First-principles data

* O vacancy near the interface of amorphous Al2O3 on bixbyite In2O3(001), 2.4 Å into the bixbyite In2O3 from interface 1, at a site bonded to 4 In: TASK (remark: one site in one model; a metastable level in HSE06; the same calculation in HSE06 missed its lab check) +2/+1 thermodynamic transition level with respect to the VBM of bixbyite In2O3 2.44 eV, +1/0 thermodynamic transition level with respect to the VBM of bixbyite In2O3 1.70 eV